DFT results

hexagonal B2Cl3I3 in P-6, at 1.5 GPa by HSE06+D3 -> change in volume -20.63 %
trigonal Ta2Sn3S6Se4 in P3m1, at 0.5 GPa by r2SCAN+rVV10 -> change in volume -1.532 %
orthorhombic Ca2In in Cmcm, at 3 GPa by r²SCAN (remark: doubtful: the cells may differ in a second way, such as a distortion that only some of them made, so their differences needn't come from the stated change) -> change in volume -11.41 %
Sc2InO in R-3m, at 4.5 GPa by r²SCAN -> change in volume -3.791 %
Ba2BiTaO6 in R-3, at 6 GPa by GGA-PBEsol -> change in volume -4.020 %
rhombohedral AgInS2 in R-3m, at 4 GPa by HSE -> change in volume -4.833 %
rhombohedral BaMgSeSO8 in R3, at 2.5 GPa by HSE -> change in volume -4.561 %
triclinic C22H19NOSe in P1, at 2 GPa by r2SCAN+D3(BJ) (remark: doubtful: two programs disagree under rVV10) -> change in volume -11.08 %
rhombohedral Ga3Al2N4P in R3m, at 6 GPa by r²SCAN -> change in volume -3.450 %
trigonal Sn3Pb2Si3 in P3m1, at 1 GPa by r²SCAN -> change in volume -1.923 %
Bi2Te3-type In2Te3 in R-3m, at 1 GPa by r2SCAN+D3(BJ) -> change in volume -2.764 %
Zn2SSe in R3m, at 4.5 GPa by r²SCAN -> change in volume -5.375 %
tetragonal BaAu2AlSn in P4/nmm, at 1.5 GPa by r²SCAN -> change in volume -2.066 %
PdNi2Si2 in I4/mmm, at 6 GPa by r²SCAN -> change in volume -3.328 %
Al2SSe2 in I41md, at 4 GPa by HSE -> change in volume -10.99 %
tetragonal Ba2YAgO4 in P4/mmm, at 10 GPa by HSE -> change in volume -9.614 %
AgCu2Cl4 in P-42m, at 4 GPa by r²SCAN -> change in volume -11.52 %
rhombohedral Cd6BeS3Te4 in R3m, at 8 GPa by HSE -> change in volume -11.78 %
Hg2Cd4S3Se3 in P3m1, at 2 GPa by HSE -> change in volume -3.335 %
Zr5SSe9 in P3m1, at 4.5 GPa by HSE06+D3 -> change in volume -11.48 %
trigonal Hf4SnS9Se in P3m1, at 2 GPa by HSE06+D3 -> change in volume -6.678 %
trigonal Ru6PtNi2 in P-3m1, at 6 GPa by r²SCAN -> change in volume -1.972 %
hexagonal Y3Ir2AgIn3 in P-62m, at 8 GPa by r²SCAN -> change in volume -6.498 %
trigonal VZrS2Se2 in P-3m1, at 1 GPa by rev-vdW-DF2 -> change in volume -2.825 %
tetragonal Ti4N3 in I4/mmm, at 2.5 GPa by r²SCAN -> change in volume -0.997 %
tetragonal Pd8Al in I4/mmm, at 1.5 GPa by r²SCAN -> change in volume -0.798 %
scheelite-type YVO4 in I41/a, at 1.5 GPa by HSE -> change in volume -0.953 %
Ta2Sn2S7Se in P3m1, at 2 GPa by r2SCAN+D3(BJ) -> change in volume -4.864 %
hexagonal Sc3Zr3MnSb2 in P-62m, at 2 GPa by GGA-PBEsol -> change in volume -2.261 %
tetragonal Pd6SbTe2 in I4mm, at 7.5 GPa by r²SCAN -> change in volume -6.002 %
Sc3InAlN5 in R3m, at 6 GPa by r²SCAN -> change in volume -2.593 %
tetragonal Sr2RuS4 in I4/mmm, at 1 GPa by r²SCAN -> change in volume -1.338 %